Calculated properties

Crystal, Space group, Functional, Remark, Result
Ag3ClBr2, P-6m2, DFT (PBEsol), -, volume 22.3 Å³/atom
ZrPb3, I4/mmm, SevenNet-l3i5 (machine-learned potential), without LO-TO splitting, top optical phonon 88 cm-1